Simulation summary

According to PBEsol, orthorhombic ScMnGe (Pnma, no. 62) (remark: not the ground state) has a volume of 15.8 Å³/atom.
According to r2SCAN, the (100) surface plane of tetragonal La$_2$NBi (P4/nmm, no. 129) (4.8 Å thick film) has an electron affinity of 2.28 eV.
According to LDA+U, monoclinic PbMnBr$_4$ (P2/m, no. 10) has a net magnetic moment of 0.83 μB/atom.
At the MACE-MPA-0 (machine-learned potential) level, monoclinic BaIrO$_4$ (C2/c, no. 15) (remark: doubtful: it relaxed to a cell whose proportions differ from the given one's by over 8%) shows a formation energy of -1.58 eV/atom.
At the HSE06 level, triclinic Cs$_2$ZnP$_2$Se$_6$ (P$\bar{1}$, no. 2) shows a theoretical widest gap near the Fermi level of 3.033 eV and a theoretical gap between filled and empty levels of 3.033 eV.
At the PBEsol level, the (100) surface plane of tetragonal CsK$_2$OsO$_4$ (I$\bar{4}$m2, no. 119) (9.6 Å thick film) shows a work function of 3.11 eV.
According to r2SCAN+rVV10, the (11$\bar{2}$0) surface plane of rhombohedral CsAcS$_2$ (R3m, no. 160) (6.6 Å thick film) has an electron affinity of 1.59 eV.
According to r2SCAN, hexagonal Y$_2$NiGe$_3$ (P6/mmm, no. 191) has a density of states within about 0.4 eV of the Fermi level of 0.353 states/eV per atom.
At the r2SCAN level, the (100) surface of PbO2 (C2/m) (7.8 Å film) shows an ionization energy of 7.83 eV.
At the r2SCAN level, a tantalum-for-hafnium substitution in cubic MnHfF$_6$ (Fm$\bar{3}$m, no. 225) (1 in every 4 substituted) shows a net spin moment of the cell of 21 μB and a largest spin moment on one atom of 4.446 μB.
At the PBEsol level, Cu substituting for Nb in NbTe4 (C2/c) (1 in 6) shows a lattice constant a of 9.233 Å, a lattice constant b of 9.172 Å, a lattice constant c of 6.905 Å, a mean distance from the doped site to its 8 nearest neighbours of 3.014 Å and a change in volume per atom of 1.993 %.
At the r2SCAN+SOC level, the (111) surface plane of cubic RuIr$_3$ (Pm$\bar{3}$m, no. 221) (4.4 Å thick film) shows a surface energy of 2.54 J/m2.
According to PBEsol, Sb substituting for Te (site 3 of 3) in Cd4ZnSe2Te3 (C2) (1 in 9) (remark: doubtful) has a net spin moment of the cell of 0.199 μB and a largest spin moment on one atom of 0.032 μB.
According to PBEsol, rhombohedral Ga$_2$Al$_2$N$_3$P (R3m, no. 160) has a lattice constant a of 3.272 Å and a lattice constant c of 33.13 Å.
At the HISS level, trigonal Sc$_4$Cu$_4$PO$_7$ (P$\bar{3}$m1, no. 164) (far configuration) shows a theoretical widest gap near the Fermi level of 1.986 eV, a theoretical gap between filled and empty levels of 0.000 eV, a net spin moment of the cell of 2 μB and a largest spin moment on one atom of 0.307 μB.
At the HSE06 level, the (110) surface plane of full-Heusler TiRu$_2$Ge (4.3 Å thick film) shows a work function of 4.33 eV.
At the r2SCAN level, hexagonal Y$_4$ZnC$_2$Bi (P$\bar{6}$m2, no. 187) shows a density of states within about 0.4 eV of the Fermi level of 0.565 states/eV per atom.
At the r2SCAN+D3(BJ) level, a neutral phosphorus-on-arsenic antisite in triclinic Y$_6$As$_2$PTe$_3$ (P$\bar{1}$, no. 2) (36-atom simulation cell) shows a density of states within about 0.4 eV of the Fermi level of 0.337 states/eV per atom.
According to r2SCAN, a neutral titanium vacancy defect in tetragonal TiCuSb (I4/mmm, no. 139) (30-atom cell, μ$_i$ = μ$_i$(pure element)) has a formation energy of 0.45 eV.
According to optB88-vdW, triclinic AgAuIn$_2$Te$_8$ (P$\bar{1}$, no. 2) has a theoretical band gap of 0.00 eV.
According to PBEsol, the (110) surface plane of tetragonal MgSO$_4$ (magnesium sulfate) (I4$_1$/amd, no. 141) (11.6 Å thick film) has an ionization energy of 7.97 eV.
At the r2SCAN level, a bismuth-for-arsenic substitution in triclinic Cu$_3$As$_2$O$_8$ (P$\bar{1}$, no. 2) (1 in every 4 substituted) (remark: not the ground state) shows a lattice constant a of 5.208 Å, a lattice constant b of 5.523 Å, a lattice constant c of 6.371 Å, a mean distance from the doped site to its 4 nearest neighbours of 2.028 Å and a change in volume per atom of 2.876 %.
According to PBEsol, a neutral yttrium vacancy defect in rhombohedral YInSe$_3$ (R3c, no. 161) (30-atom cell, μ$_i$ = μ$_i$(pure element)) has a formation energy of 6.13 eV.
According to r2SCAN+SOC, Zr substituting for Hf in Hf4GeSi (P4/mcc) (1 in 16) has a density of states within about 0.4 eV of the Fermi level of 0.408 states/eV per atom.
At the rev-vdW-DF2 level, the (010) surface plane of orthorhombic SrCa$_5$Zn$_6$ (Cmmm, no. 65) (7.8 Å thick film) shows a work function of 3.30 eV.
At the EAM (force field) level, the (001) surface plane of orthorhombic Co$_2$Pd$_6$Ni (Fmmm, no. 69) (11.4 Å thick film) shows a surface energy of 1.74 J/m2.
At the PBEsol+DMFT level, the (100) surface plane of tetragonal SrCoSi (P4/nmm, no. 129) (3.9 Å thick film) shows a largest lasting moment of a d shell in the paramagnet of 0.174 μB, a largest instantaneous moment of a d shell of 1.341 μB and a mass enhancement of the quasiparticles of 1.175.
According to r2SCAN, monoclinic Li$_2$PbGeS$_2$Se$_2$ (P2, no. 3) has a mean electron effective mass of 0.38 m_e.
At the HSE06 level, La substituting for Ba in BaV3O8 (P21/m) (1 in 4) (remark: doubtful: it includes the strain energy of another functional's geometry) shows a substitution energy of 0.18 eV.
According to HSE06, the (11$\bar{2}$0) surface plane of rhombohedral CuIrS$_2$ (R$\bar{3}$m, no. 166) (7.1 Å thick film) has an ionization energy of 5.73 eV.
At the MACE-MPA-0+D3(BJ) (machine-learned potential) level, a neutral vanadium-on-niobium antisite in trigonal Ta$_6$NbVC$_4$ (P3m1, no. 156) (48-atom cell, μ$_i$ = μ$_i$(pure element)) shows a formation energy of 0.34 eV.
At the LDA level, the (10-10) surface of MgSc2SnO6 (P-3m1) (5.8 Å film) shows an ionization energy of 5.92 eV.